Calculated properties

Within r²SCAN, orthorhombic Ba4Ag3Sn (Pmm2) is found to have a states at the Fermi level per eV per atom of its element (Ba 5d) of 0.76, a states at the Fermi level per eV per atom of its element (Ag 4d) of 0.030, a states at the Fermi level per eV per atom of its element (Sn 5s) of 0.018 and a states at the Fermi level per eV per atom of its element (Sn 5p) of 0.76. Within r²SCAN, TiNiGa (P-6m2) is found to have a states at the Fermi level per eV per atom of its element (Ti 3d) of 0.77, a states at the Fermi level per eV per atom of its element (Ni 3d) of 0.37, a states at the Fermi level per eV per atom of its element (Ga 4s) of 0.014 and a states at the Fermi level per eV per atom of its element (Ga 4p) of 0.19. Within r²SCAN, cubic V6RhCu (Pm-3) is found to have a states at the Fermi level per eV per atom of its element (V 3d) of 0.98, a states at the Fermi level per eV per atom of its element (Rh 4d) of 0.19 and a states at the Fermi level per eV per atom of its element (Cu 3d) of 0.27. orthorhombic HfRhIrPt (Pmmm) was studied in r²SCAN, where its states at the Fermi level per eV per atom of its element (Hf 5d) equals 0.17, its states at the Fermi level per eV per atom of its element (Rh 4d) equals 0.59, its states at the Fermi level per eV per atom of its element (Ir 5d) equals 0.57 and its states at the Fermi level per eV per atom of its element (Pt 5d) equals 0.32. Within r²SCAN, monoclinic TiMn2Pt8 (C2/m) is found to have a states at the Fermi level per eV per atom of its element (Ti 3d) of 0.80, a states at the Fermi level per eV per atom of its element (Mn 3d) of 0.27 and a states at the Fermi level per eV per atom of its element (Pt 5d) of 0.69. hexagonal Pd6GeSb2 (P-62m) was studied in r²SCAN, where its states at the Fermi level per eV per atom of its element (Pd 4d) equals 0.33, its states at the Fermi level per eV per atom of its element (Ge 4s) equals 0.071, its states at the Fermi level per eV per atom of its element (Ge 4p) equals 0.30, its states at the Fermi level per eV per atom of its element (Sb 5s) equals 0.18 and its states at the Fermi level per eV per atom of its element (Sb 5p) equals 0.60. C6H8FeN10O2S2 (C2/c) was studied in r²SCAN+rVV10, where its states at the Fermi level per eV per atom of its element (Fe 3d) equals 1.30, its states at the Fermi level per eV per atom of its element (C 2p) equals 0.067, its states at the Fermi level per eV per atom of its element (O 2p) equals 0.016, its states at the Fermi level per eV per atom of its element (N 2p) equals 0.11, its states at the Fermi level per eV per atom of its element (H 1s) equals 0.001 and its states at the Fermi level per eV per atom of its element (S 3p) equals 0.038. cubic TiVWIr (F-43m) was studied in r²SCAN, where its states at the Fermi level per eV per atom of its element (Ti 3d) equals 0.15, its states at the Fermi level per eV per atom of its element (V 3d) equals 0.27, its states at the Fermi level per eV per atom of its element (W 5d) equals 0.14 and its states at the Fermi level per eV per atom of its element (Ir 5d) equals 0.10. Within r²SCAN, tetragonal CoIn5 (I4/mcm) is found to have a states at the Fermi level per eV per atom of its element (Co 3d) of 1.02, a states at the Fermi level per eV per atom of its element (In 5s) of 0.089 and a states at the Fermi level per eV per atom of its element (In 5p) of 0.26. Within r²SCAN+U+rVV10, tetragonal Tl2MnBr4Cl (P4/mmm) is found to have a states at the Fermi level per eV per atom of its element (Tl 6s) of 0.002, a states at the Fermi level per eV per atom of its element (Tl 6p) of 0.004, a states at the Fermi level per eV per atom of its element (Mn 3d) of 0.33, a states at the Fermi level per eV per atom of its element (Br 4p) of 0.18 and a states at the Fermi level per eV per atom of its element (Cl 3p) of 0.17. Within r²SCAN, cubic Nb6CoRu (Pm-3) is found to have a states at the Fermi level per eV per atom of its element (Nb 4d) of 0.61, a states at the Fermi level per eV per atom of its element (Co 3d) of 0.77 and a states at the Fermi level per eV per atom of its element (Ru 4d) of 0.36. Within r²SCAN+rVV10, monoclinic Sn8Sb4Te3 (C2/m) is found to have a states at the Fermi level per eV per atom of its element (Sn 5s) of 0.14, a states at the Fermi level per eV per atom of its element (Sn 5p) of 0.32, a states at the Fermi level per eV per atom of its element (Sb 5s) of 0.047, a states at the Fermi level per eV per atom of its element (Sb 5p) of 0.48, a states at the Fermi level per eV per atom of its element (Te 5s) of 0.022 and a states at the Fermi level per eV per atom of its element (Te 5p) of 0.26. rhombohedral Mg2Ni3Sn (R-3m) was studied in r²SCAN, where its states at the Fermi level per eV per atom of its element (Ni 3d) equals 0.54, its states at the Fermi level per eV per atom of its element (Sn 5s) equals 0.021 and its states at the Fermi level per eV per atom of its element (Sn 5p) equals 0.35. hexagonal FeGa2Al6 (P-62m) was studied in r²SCAN, where its states at the Fermi level per eV per atom of its element (Fe 3d) equals 0.41, its states at the Fermi level per eV per atom of its element (Ga 4s) equals 0.020, its states at the Fermi level per eV per atom of its element (Ga 4p) equals 0.16 and its states at the Fermi level per eV per atom of its element (Al 3p) equals 0.13. monoclinic AuInP2 (C2/m) was studied in r²SCAN, where its states at the Fermi level per eV per atom of its element (Au 5d) equals 0.056, its states at the Fermi level per eV per atom of its element (In 5s) equals 0.12, its states at the Fermi level per eV per atom of its element (In 5p) equals 0.25 and its states at the Fermi level per eV per atom of its element (P 3p) equals 0.13. Within r²SCAN, Hg3RuF6 (P-31m) is found to have a states at the Fermi level per eV per atom of its element (Hg 5d) of 0.013, a states at the Fermi level per eV per atom of its element (Ru 4d) of 0.67 and a states at the Fermi level per eV per atom of its element (F 2p) of 0.047. orthorhombic Mg2Pt3Zn (Cmmm) was studied in r²SCAN, where its states at the Fermi level per eV per atom of its element (Pt 5d) equals 0.13 and its states at the Fermi level per eV per atom of its element (Zn 3d) equals 0.008. rhombohedral Zn12InGa7 (R-3m) was studied in r²SCAN, where its states at the Fermi level per eV per atom of its element (Zn 3d) equals 0.009, its states at the Fermi level per eV per atom of its element (In 5s) equals 0.17, its states at the Fermi level per eV per atom of its element (In 5p) equals 0.29, its states at the Fermi level per eV per atom of its element (Ga 4s) equals 0.10 and its states at the Fermi level per eV per atom of its element (Ga 4p) equals 0.34. Within r²SCAN, EuCu2Ga3 (P6/mmm) is found to have a states at the Fermi level per eV per atom of its element (Eu 5d) of 0.38, a states at the Fermi level per eV per atom of its element (Eu 4f) of 0.86, a states at the Fermi level per eV per atom of its element (Cu 3d) of 0.078, a states at the Fermi level per eV per atom of its element (Ga 4s) of 0.038 and a states at the Fermi level per eV per atom of its element (Ga 4p) of 0.24. Within r²SCAN, AgAu10Ga2 (Fmmm) is found to have a states at the Fermi level per eV per atom of its element (Ag 4d) of 0.028, a states at the Fermi level per eV per atom of its element (Au 5d) of 0.080, a states at the Fermi level per eV per atom of its element (Ga 4s) of 0.069 and a states at the Fermi level per eV per atom of its element (Ga 4p) of 0.38. tetragonal Nb2IrAu (P4/mmm) was studied in r²SCAN, where its states at the Fermi level per eV per atom of its element (Nb 4d) equals 0.90, its states at the Fermi level per eV per atom of its element (Ir 5d) equals 0.33 and its states at the Fermi level per eV per atom of its element (Au 5d) equals 0.13. Within r²SCAN, orthorhombic Y2Cu3Ga5 (Ibam) is found to have a states at the Fermi level per eV per atom of its element (Y 4d) of 0.72, a states at the Fermi level per eV per atom of its element (Cu 3d) of 0.11, a states at the Fermi level per eV per atom of its element (Ga 4s) of 0.035 and a states at the Fermi level per eV per atom of its element (Ga 4p) of 0.27. Within r²SCAN, Sc3NiAu2Zn3 (P-62m) is found to have a states at the Fermi level per eV per atom of its element (Sc 3d) of 1.08, a states at the Fermi level per eV per atom of its element (Ni 3d) of 0.55, a states at the Fermi level per eV per atom of its element (Au 5d) of 0.066 and a states at the Fermi level per eV per atom of its element (Zn 3d) of 0.011. Within r²SCAN, monoclinic Pd6AgAu5 (P2/m) is found to have a states at the Fermi level per eV per atom of its element (Pd 4d) of 0.62, a states at the Fermi level per eV per atom of its element (Ag 4d) of 0.058 and a states at the Fermi level per eV per atom of its element (Au 5d) of 0.14. orthorhombic HgGeS (Pmmn) was studied in r²SCAN+rVV10, where its states at the Fermi level per eV per atom of its element (Hg 5d) equals 0.00, its states at the Fermi level per eV per atom of its element (Ge 4s) equals 0.018, its states at the Fermi level per eV per atom of its element (Ge 4p) equals 0.016 and its states at the Fermi level per eV per atom of its element (S 3p) equals 0.043. tetragonal CoRhGe (P4/nmm) was studied in r²SCAN, where its states at the Fermi level per eV per atom of its element (Co 3d) equals 0.47, its states at the Fermi level per eV per atom of its element (Rh 4d) equals 0.34, its states at the Fermi level per eV per atom of its element (Ge 4s) equals 0.035 and its states at the Fermi level per eV per atom of its element (Ge 4p) equals 0.14. Within r²SCAN, NaTl-type LiGa is found to have a states at the Fermi level per eV per atom of its element (Ga 4s) of 0.052 and a states at the Fermi level per eV per atom of its element (Ga 4p) of 0.067. hexagonal Zr3NiRh2Al3 (P-62m) was studied in r²SCAN, where its states at the Fermi level per eV per atom of its element (Zr 4d) equals 0.57, its states at the Fermi level per eV per atom of its element (Ni 3d) equals 0.39, its states at the Fermi level per eV per atom of its element (Rh 4d) equals 0.38 and its states at the Fermi level per eV per atom of its element (Al 3p) equals 0.37. Within r²SCAN, orthorhombic La2Mg4NiAu (Amm2) is found to have a states at the Fermi level per eV per atom of its element (La 5d) of 0.97, a states at the Fermi level per eV per atom of its element (La 4f) of 0.086, a states at the Fermi level per eV per atom of its element (Ni 3d) of 0.31 and a states at the Fermi level per eV per atom of its element (Au 5d) of 0.038. Within r²SCAN+rVV10, orthorhombic La3RuBi (Pnma) is found to have a states at the Fermi level per eV per atom of its element (La 5d) of 0.67, a states at the Fermi level per eV per atom of its element (La 4f) of 0.052, a states at the Fermi level per eV per atom of its element (Ru 4d) of 0.15, a states at the Fermi level per eV per atom of its element (Bi 6s) of 0.014 and a states at the Fermi level per eV per atom of its element (Bi 6p) of 0.14. Within r²SCAN, orthorhombic V5WRh2 (Amm2) is found to have a states at the Fermi level per eV per atom of its element (V 3d) of 1.08, a states at the Fermi level per eV per atom of its element (W 5d) of 0.20 and a states at the Fermi level per eV per atom of its element (Rh 4d) of 0.63. tetragonal NbGe2 (I4/mmm) was studied in r²SCAN, where its states at the Fermi level per eV per atom of its element (Nb 4d) equals 0.57, its states at the Fermi level per eV per atom of its element (Ge 4s) equals 0.019 and its states at the Fermi level per eV per atom of its element (Ge 4p) equals 0.12.